Simulation summary

Within HSE06 ΔSCF on r²SCAN geometries, the O atom (of those within 4 Å) whose 1s level changes most at an O vacancy (charge +2) in InGaZnO$_4$ in the amorphous phase (remark: not checked against measurements; a learned potential made the glass; some sites include a lasting rearrangement of the glass) is found to have a 1σ scatter in ΔE$_B$(O 1s) over 71 sites of 0.40 eV.
Within r²SCAN ΔSCF, a hydroxyl's O at interstitial H (charge -1; with two electrons trapped on metals) in amorphous indium gallium zinc oxide with an atomic ratio of In:Ga:Zn = 3:1:2 (remark: a learned potential made the glass; most sites may ionize in a larger cell; some sites aren't minima in HSE06; some sites include a lasting rearrangement of the glass; most sites are probably less stable than at charge +1) is found to have a 1σ scatter in ΔE$_B$(O 1s) over 28 sites of 0.45 eV.
The O atom (of those within 4 Å) whose 1s level changes most at an O vacancy holding one H (charge +1) in amorphous indium gallium zinc oxide with an atomic ratio of In:Ga:Zn = 4:1:1 was studied in r²SCAN ΔSCF (remark: not checked against measurements; a learned potential made the glass; some sites include a lasting rearrangement of the glass), where its 1σ scatter in ΔE$_B$(O 1s) over 21 sites equals 0.39 eV.